DFT results

We ran DFT-r2SCAN on one impact of a neutral 35 eV Ar atom on bare Si(100), with buckled dimers (p(2×2)) (incident along the normal, on a line that passes 1.79 Å from Si at the top and 0.84 Å from Si 1.4 Å below the top, slab at 0 K, at the moment of the greatest force on the projectile) (remark: not checked against measurements; one trajectory, not a mean) and found that its potential energy (relative to the slab at rest and the projectile far away) is 11.69 eV.